compound; case; method; mean d_Mo-O to the surface prior to the kick [Å]; mean d_O-Mo to the surface prior to the kick [Å]; average intra-group Mo-O bond length before the kick [Å]; net charge of the group from Bader analysis before the impulse [e]; QTAIM charge of the kicked Mo atom prior to the kick [e]; average QTAIM charge of the Mo atoms directly bonded to it before the impulse [e]
monolayer of MoS2, then modified (S replaced by 2 O: 11.5 per nm²); recoil ejection of MoO4 from the surface, collective kick of the MoO4 unit (shared ligands in) along the surface normal, outward, 2 Mo–O and 3 O–Mo bonds to the surface, Mo at −1.85 Å relative to the highest atom, 1.40 nm² cell, 0 K; DFT-r2SCAN; 2.17; 1.88; 1.92; -0.86; 2.43; 2.14